Computed values

When an N atom (in a molecule with no bond to the surface; bonded to H, C and N; donating an H bond to O) of intact adsorbed 1,2,4-triazole on low-cristobalite SiO$_{2}$ (101) facet carrying trimethylsilyloxy groups at 2.4/nm² and OH at 2.4/nm² (surface coverage 0.61 nm⁻²) is calculated with HSE06 ΔSCF on r²SCAN+rVV10 geometries (remark: not checked against measurements; one of several forms of this termination), the core-level N 1s binding-energy shift (relative to N bonded to H, C and N in gaseous triazole) is -1.40 eV. When Be on Ga's site next to F on N's site in wurtzite GaN [P63mc] (charge -1, atom: N with 1 Be at 1.75 Å and 3 Ga at 1.91 to 1.95 Å, 1.8 Å from the defect) is calculated with PBEsol ΔSCF on r²SCAN geometries (remark: such values missed their lab check), the N 1s core-level shift (CLS) referenced to the ideal bulk crystal is -0.79 eV.